Simulation summary

YNiTe2 (P2/m); r2SCAN+rVV10; net magnetic moment 0.00 μB/atom
V3CrPt12 (P4/mmm); r2SCAN + SOC; orbital moments (spins along c, Cr) 0.073 μB; orbital moments (spins along a, Cr) 0.074 μB
Ho$_{2}$SiI$_{2}$ (R$\bar{3}$m); r2SCAN+rVV10; formation energy -1.33 eV/atom
Mg$_{3}$AsN (R$\bar{3}$c); r2SCAN + SOC; valence split off energy 0.20 eV; valence spin splitting 0.00 meV; valence spin splitting coefficient α 0.00 eV Å; conduction spin splitting 0.00 meV; conduction spin splitting coefficient α 0.00 eV Å
LaMgMnSnO6 (Pc); r2SCAN+U; theoretical band gap 1.69 eV
AgScCr$_{2}$O$_{7}$ (C2); r2SCAN+U; elastic constant (C46) 15.1 GPa
CaCu2Ga3 (P6/mmm); DFT (r2SCAN); bulk modulus 87 GPa
V$_{6}$MoAl (Pm$\bar{3}$); DFT (r2SCAN); absorption of a small sphere in water (400 to 700 nm) 11 μm²/μm³; absorption of a small sphere in water (700 to 1350 nm) 2.9 μm²/μm³
ZrFe$_{4}$B$_{4}$ (P4$_{2}$/nmc); DFT (r2SCAN); interband ε2 (3 eV) 15; interband ε2 (5 eV) 9.6
Pd9Cu2Te (P4/mmm); DFT (r2SCAN); nearest neighbours (Pd–Cu) 2.69 Å; nearest neighbours (Pd–Pd) 2.70 Å; nearest neighbours (Pd–Te) 2.79 Å
Tl$_{4}$AgPu$_{3}$S$_{8}$ (R$\bar{3}$m); r2SCAN+rVV10; net magnetic moment 0.81 μB/atom
Ta2Nb5Pt (I4/mmm); DFT (r2SCAN); mean Bader charge (Ta) -0.06 e; mean Bader charge (Nb) 0.40 e; mean Bader charge (Pt) -1.86 e
BaZn$_{2}$InSn (P4/nmm); DFT (r2SCAN); unscreened plasma energy of free electrons 4.54 eV; least unscreened plasma energy over polarisations 2.74 eV; lowest plasmon 11.08 eV; sunlight absorbed by an opaque piece 43 %; daylight through a 10 nm film 21 %; width of hyperbolic range 0.00 eV
Ca3V2Cu2P4 (P-3m1); DFT (r2SCAN); states at the Fermi level per eV per atom of its element (Ca 3d) 0.18; states at the Fermi level per eV per atom of its element (V 3d) 1.01; states at the Fermi level per eV per atom of its element (Cu 3d) 0.068; states at the Fermi level per eV per atom of its element (P 3p) 0.11
Sc$_{4}$AgInAl$_{2}$ (R$\bar{3}$m); DFT (r2SCAN); volume 20.4 Å³/atom
NaEuS2 (R-3m); DFT (r2SCAN); interband ε2 (3 eV) 0.59; interband ε2 (5 eV) 4.1